{"formula": "2H-WSe2", "xc": "r2SCAN+rVV10", "magnetic moment [μB/atom]": 0.00}
{"formula": "LaCaSe2", "sg": "R-3m", "xc": "DFT (r2SCAN)", "magnetic moment [μB/atom]": 0.00}
{"formula": "FeMg4S5", "sg": "R-3m", "xc": "DFT (r2SCAN)", "magnetic moment [μB/atom]": 0.00}
{"formula": "AlCsTe2", "sg": "I-42d", "xc": "r2SCAN+rVV10", "magnetic moment [μB/atom]": 0.00}
{"formula": "Cr4CuLiTe8", "sg": "F-43m", "xc": "DFT (r2SCAN)", "magnetic moment [μB/atom]": 0.78}
{"formula": "HgCa2Si", "sg": "Fm-3m", "xc": "DFT (r2SCAN)", "magnetic moment [μB/atom]": 0.00}
{"formula": "CuCaOI2", "sg": "P-3m1", "xc": "r2SCAN+rVV10", "magnetic moment [μB/atom]": 0.00}
{"formula": "VOF", "sg": "P21/m", "xc": "r2SCAN+U", "magnetic moment [μB/atom]": 0.67}
{"formula": "ZrRhBi", "sg": "F-43m", "xc": "DFT (r2SCAN)", "magnetic moment [μB/atom]": 0.00}
{"formula": "SnAs2", "sg": "C2/m", "xc": "DFT (r2SCAN)", "magnetic moment [μB/atom]": 0.00}
{"formula": "Ga2Cu3Sc", "sg": "P63/mmc", "xc": "DFT (r2SCAN)", "magnetic moment [μB/atom]": 0.00}
{"formula": "Li6Os8Rh7", "sg": "P-3m1", "xc": "DFT (r2SCAN)", "remark": "the magnetic order is undecided", "magnetic moment [μB/atom]": 0.02}
{"formula": "NiCoZr4", "sg": "I422", "xc": "DFT (r2SCAN)", "magnetic moment [μB/atom]": 0.00}
{"formula": "LuMgFeO4", "sg": "R3m", "xc": "r2SCAN+U", "magnetic moment [μB/atom]": 0.00}
{"formula": "OF7P", "sg": "Amm2", "xc": "r2SCAN+rVV10", "magnetic moment [μB/atom]": 0.00}
{"formula": "PbGeO3", "sg": "Cmc21", "xc": "DFT (r2SCAN)", "magnetic moment [μB/atom]": 0.00}
{"formula": "Al8Ga8Cu7Co", "sg": "F-43m", "xc": "DFT (r2SCAN)", "magnetic moment [μB/atom]": 0.00}
{"formula": "BeNiP", "sg": "Pnma", "xc": "DFT (r2SCAN)", "magnetic moment [μB/atom]": 0.00}
{"formula": "Re6RuOs", "sg": "P-6m2", "xc": "hybrid DFT (HSE06)", "magnetic moment [μB/atom]": 0.00}
{"formula": "B2F4", "sg": "P21/c", "xc": "rev-vdW-DF2", "magnetic moment [μB/atom]": 0.00}
{"formula": "BiTeCl", "sg": "P63mc", "xc": "r2SCAN+rVV10", "magnetic moment [μB/atom]": 0.00}
{"formula": "Sm2Zr3O9", "sg": "C2", "xc": "DFT (r2SCAN)", "remark": "4f moments left out", "magnetic moment [μB/atom]": 0.00}
{"formula": "V2O5", "sg": "C2/m", "xc": "r2SCAN+rVV10", "magnetic moment [μB/atom]": 0.00}
{"formula": "Al2B", "sg": "P-3m1", "xc": "DFT (LDA)", "magnetic moment [μB/atom]": 0.00}
{"formula": "CaZnGaAs2", "sg": "R-3m", "xc": "DFT (r2SCAN)", "magnetic moment [μB/atom]": 0.00}
{"formula": "WRe8C", "sg": "P3m1", "xc": "DFT (r2SCAN)", "magnetic moment [μB/atom]": 0.00}
{"formula": "Na2BiInSe4", "sg": "P2/c", "xc": "DFT (r2SCAN)", "magnetic moment [μB/atom]": 0.00}
{"formula": "BaMgBe4", "sg": "P6/mmm", "xc": "DFT (PBEsol)", "magnetic moment [μB/atom]": 0.00}
{"formula": "HfLu4Ge2O12", "sg": "Cm", "xc": "hybrid DFT (HSE06)", "magnetic moment [μB/atom]": 0.00}
{"formula": "BeAl7", "sg": "Fm-3m", "xc": "DFT (r2SCAN)", "magnetic moment [μB/atom]": 0.00}
{"formula": "Nb2Fe2Pb3BaO12", "sg": "P42nm", "xc": "DFT (r2SCAN)", "magnetic moment [μB/atom]": 0.00}
{"formula": "BaPbTi2O6", "sg": "P63mc", "xc": "r2SCANh", "magnetic moment [μB/atom]": 0.00}